First-principles data

InGaZnO4 (P2/m), N dopant on an O site, Ga and Zn ordered in rows, charge 0, spin 1/2, on the O site with 2 Ga and 2 Zn at a mean 2.03 Å, about Cs symmetry, nucleus: O with 1 Zn at 2.00 Å and 3 In at 2.15 to 2.16 Å, 2.93 Å from the atom with the most spin by hybrid DFT (HSE06) -> principal ¹⁷O hyperfine value (smallest in size) -4.50 MHz, principal ¹⁷O hyperfine value (middle in size) -4.69 MHz, principal ¹⁷O hyperfine value (largest in size) -16.7 MHz, core-polarization part of the isotropic ¹⁷O hyperfine coupling 3.08 MHz
Ga-doped layered hexagonal Al0.67Sc0.33N (8.33% of cation sites, layers held flat), clamped to the wurtzite phase's (0001) plane at -3% biaxial strain, one quasi-random Al28Sc16Ga4N48 cell by r²SCAN+rVV10 -> effective coordination number of N 3.1, mean bond length of N 1.831 Å
pre-reaction complex of the gas-phase protolysis WOF4 + CH3OH → WO(CH3O)F3 + HF, singlet by ωB97M-V//ωB97X-D3(BJ) (remark: not checked against measurements) -> enthalpy at 298 K relative to the separated reactants -88.5 kJ/mol
interstitial H in amorphous In-Zn oxide (In:Zn = 1:5), mean over sites by HSE06 (relaxed in HSE06) (remark: a learned potential made the glass; not checked against measurements; in r2SCAN it would probably ionise first at some sites; a larger cell would probably lower r2SCAN's barrier at some sites) -> lowest single-hop barrier (charge -1, H moves among the metals) 0.98 eV
wurtzite ZnO with Cd on 25% of the cation sites, (0001) film at -2% biaxial strain, one quasi-random Zn36Cd12O48 cell by r²SCAN+rVV10 -> mean Bader charge of Zn 1.29 e, mean Bader charge of Cd 1.21 e, mean Bader charge of O -1.27 e
interstitial H in amorphous In-Ga-Zn oxide (In:Ga:Zn = 1:3:6), 154-atom sample no. 8, Fermi level at the conduction band minimum, against ½H2 by HSE06 (relaxed in HSE06) (remark: a learned potential made the glass; the activation energy is too high, to judge by measurements) -> lowest formation energy plus long-range migration barrier (charge +1) 0.44 eV
lone vanadium atom on a free-standing one-layer 1T-SnS2 membrane with one missing S atom in the top face by RPBE on r²SCAN+rVV10 geometries (remark: not checked against measurements; assumes that the spin changes freely) -> barrier to pass through the sheet from its deepest site 2.78 eV
reaction Sc(Me-amd)Cp2* + H* → ScCp2* + HMe-amd* on Al/Sc-terminated Al3Sc(111), HMe-amd: N,N'-dimethylacetamidine, Me-amd: N,N'-dimethylacetamidinate by RPBE//rev-vdW-DF2 (remark: this method puts whole depositions too far uphill) -> reaction energy (each species adsorbed separately) 0.93 eV
Si, B-Te pair (B_Si–Te_Si), charge +1, atom: Te with 1 B at 2.40 Å and 3 Si at 2.63 Å, part of the defect by PBEsol ΔSCF on r²SCAN geometries (remark: such values missed their lab check, which had only other elements; one k-point can split like atoms by about 0.3 eV) -> core-level Te 3d binding-energy shift (relative to Te on Si's site at charge +2) -0.28 eV
the reaction 2 Ni(Me-amd)2(g) + 1/2 Si2H6(g) → Ni2Si(s) + 4 CH3NC(CH3)NCH2(g) + 7/2 H2(g), Me-amd: N,N'-dimethylacetamidinate by rev-vdW-DF2 (remark: this method missed its lab check, putting depositions too far uphill) -> electronic reaction energy 1.80 eV, reaction free energy with each gas at 1 bar (200 °C) -2.15 eV, reaction free energy with each gas at 1 bar (300 °C) -2.83 eV, reaction free energy with each gas at 1 bar (400 °C) -3.51 eV
In-Ga-Zn oxide (amorphous, 1:1:2 metal atomic ratio), O atom (bonded to 2 Ga and 1 Zn at 1.84 to 1.97 Å), defect-free, quenched sample 6 by HSE06 on r²SCAN geometries (remark: such values missed their lab check; a learned potential made the glass) -> quadrupole coupling C_Q of ¹⁷O 5.81 MHz
indium zinc oxide (amorphous, 1 In per 2 Zn), O atom (bonded to 1 In and 3 Zn at 1.91 to 2.18 Å) (the lower in coupling of 2 such), defect-free, quenched sample 1 by r²SCAN with semicore states (remark: such values missed their lab check; a learned potential made the glass; the sign means little, as η is near 1) -> quadrupole coupling C_Q of ¹⁷O 1.41 MHz
alpha-Al2O3 (R-3c), N-vacancy pair (N_O–V_O), in its lowest form at each charge by DD-r²SCAN (remark: not checked against measurements) -> lowest principal value of the elastic dipole (positive if it expands the crystal) (charge +1, Fermi level at the valence band top) 0.7 eV, middle principal value of the elastic dipole (positive if it expands the crystal) (charge +1, Fermi level at the valence band top) 7.2 eV, highest principal value of the elastic dipole (positive if it expands the crystal) (charge +1, Fermi level at the valence band top) 15.8 eV
clean W(110), reaction Mo(NtBu)2(NMe2)2 → Mo(NtBu)2(NMe2)* + NMe2* (Mo(NtBu)2(NMe2)2 = bis(tert-butylimido)bis(dimethylamido)molybdenum) at a full inhibitor layer of butylphosphonic acid (bound by BuPO3H2 → PC4H10O3* + ½ H2; 5.4 per nm²), 1.48 nm² cell, gas at 10 Pa by transition-state theory on rev-vdW-DF2//r²SCAN+rVV10 (remark: not checked against measurements; a surface atom is drawn up, over an unknown barrier; from a constrained structure, not a true saddle; its electronic state is in doubt; the final products' energy is unknown; with estimated vibrations) -> log10 of the net rate per site in s⁻¹, ignoring competing reactions (150 °C) -135.6, log10 of the net rate per site in s⁻¹, ignoring competing reactions (250 °C) -110.9, log10 of the net rate per site in s⁻¹, ignoring competing reactions (350 °C) -94.2
elementary step *Al(acac)I2 → *AlI2 + *acac on NiAl(110) (Al/Ni-terminated), acac: acetylacetonate by harmonic transition-state theory on r²SCAN+rVV10//rev-vdW-DF2 (remark: the same calculation in rev-vdW-DF2 missed its lab check on barriers; the path may rise further; only an estimate, as no saddle converged; further bonds break past the saddle) -> log10 of the forward rate constant in s⁻¹ (200 °C) 6.6, log10 of the forward rate constant in s⁻¹ (300 °C) 7.7, log10 of the forward rate constant in s⁻¹ (400 °C) 8.5, log10 of the backward rate constant in s⁻¹ (300 °C, per site at unit coverages) 8.4, log10 of the reaction probability per collision from the gas (300 °C) -1.2
reaction Mo((CH3)3CN)2Cl* → Mo((CH3)3CN)2* + Cl* on Mo(110) by rev-vdW-DF2 (remark: this method puts whole depositions too far uphill; a ligand is bound by another atom than usual) -> reaction energy (each species adsorbed separately) -1.04 eV
gallium zinc oxide (amorphous, 2 Ga per 1 Zn), Zn atom (with a share of the trapped electrons; neighbours O at 1.94, 1.97 and 1.99 Å; nearest metal Ga at 2.49 Å; 2.74 Å from the defect) at interstitial H (charge -1; as a hydroxyl; nearest metals Ga at 2.5 Å, Ga at 2.5 Å, Zn at 2.6 Å, Zn at 2.7 Å and Ga at 3.1 Å) by r²SCAN ΔSCF (remark: not checked against measurements; a learned potential made the glass; metals trap two of the electrons, and in HSE06 such forms are almost never as stable as charge +1; includes a lasting rearrangement of the glass; without the cell's charged background, about 0.2 eV higher per unit of positive charge) -> core-level Zn 2p binding-energy shift (relative to its element's mean in the defect-free film) 0.16 eV
F-43m 3C-SiC with 0.926% P occupancy of the Si site (4.5×10²⁰ cm⁻³), periodic array of neutral dopants, at the undoped r2SCAN lattice, no spin-orbit coupling by TASK on r²SCAN geometries (remark: not checked against measurements) -> Fermi level above the conduction band edge (undoped host with as many electrons in rigid bands) 0.324 eV, density of states at the Fermi level (undoped host with as many electrons in rigid bands) 2.2e+21 per eV per cm³
amorphous In-Ga oxide (In:Ga = 1:5), Ga atom (bonded to 4 O; 3.40 Å from the defect) at interstitial H (charge -1; as H on metal; nearest metals Ga at 1.5 Å, Ga at 2.8 Å, Ga at 3.1 Å, Ga at 3.3 Å and In at 3.4 Å) by HSE06 on r²SCAN geometries (remark: such values missed their lab check; a learned potential made the glass; usually not the lowest form at this charge) -> quadrupole coupling C_Q of ⁷¹Ga -20.6 MHz
In-Ga-Zn oxide (amorphous, 1:3:2 metal atomic ratio), Ga atom (bonded to 4 O; 3.28 Å from the defect) at interstitial H (charge -1; as H on metal; nearest metals Zn at 1.7 Å, Zn at 1.7 Å, Zn at 2.4 Å, Zn at 3.1 Å and In at 3.1 Å) by DFT (r2SCAN) (remark: such values missed their lab check; a learned potential made the glass; usually not the lowest form at this charge) -> quadrupole coupling C_Q of ⁷¹Ga -23.5 MHz, field-gradient asymmetry η 0.66
TaSi2 (P6222), off-center N on Ta's site by PBEsol + defect scattering theory (remark: not checked against measurements; another form has nearly the same energy) -> residual resistivity in the dilute limit (averaged over directions) 64.1 μΩ cm per at.%
Ge, Ag on a lattice site, net spin 0 μB at charge +1 and 1 μB at charge 0 by HISS (remark: the spin is unsure) -> mass-weighted displacement ΔQ between the charge states (+1/0) 3.78 amu^½ Å, largest displacement of an atom between the charge states (+1/0) 0.14 Å
one Ne atom on free-standing monolayer h-BN with a six-atom hole (one ring) whose 6 rim atoms each carry one H by transition-state theory on RPBE-D3(0) on r²SCAN+rVV10 geometries (remark: not checked against measurements; rough, by a factor of ten or more; no tunnelling) -> log10 of the rate of crossing the barrier through the sheet in s⁻¹ (per opening, from the gas at 1 bar, 25 °C) -4.0, log10 of the rate of crossing the barrier through the sheet in s⁻¹ (per opening, from the gas at 1 bar, 400 °C) 1.8
Sc-Nb co-doped m-ZrO2 (P21/c), 3.12 cat% Sc and 3.12 cat% Nb, stress-free, one quasi-random Zr30ScNbO64 cell by hybrid DFT (HSE06) (remark: not checked against measurements) -> shortest edge of the pseudocubic cell 5.142 Å, middle edge of the pseudocubic cell 5.189 Å, longest edge of the pseudocubic cell 5.319 Å